Simulation summary

a-SiO₂ with a surface OH coverage of 4.1 per nm², reaction O-H* + MoO2Cl2 → O-MoO2Cl* + HCl at a full inhibitor layer of butanoic acid (bound by nPrCOOH + OH* → C4H7O2* + H2O; 3.4 per nm²), less one molecule per cell,, 1.45 nm² cell / r²SCAN+rVV10 (remark: one patch of a glass that a learned potential made; the slab has a lower form) / reacting H···Cl separation at the transition state: 1.44 angstrom / reacting Mo···O separation at the transition state: 2.06 angstrom / reacting O···H separation at the transition state: 1.36 angstrom / reacting Mo···Cl separation at the transition state: 2.84 angstrom
a-Al₂O₃ with a surface OH coverage of 7.2 per nm², reaction O-H* + MoO2Cl2 → O-MoO2Cl* + HCl at a full inhibitor layer of (diethylamino)trimethylsilane (bound by SiMe3(NEt2) + H* → SiC3H9* + C4H11N; 2.7 per nm²), 1.11 nm² cell / r²SCAN+rVV10 (remark: one patch of a glass that a learned potential made; the slab has a lower form) / reacting H···Cl separation at the transition state: 1.44 angstrom / reacting Mo···O separation at the transition state: 1.93 angstrom / reacting O···H separation at the transition state: 1.36 angstrom / reacting Mo···Cl separation at the transition state: 2.85 angstrom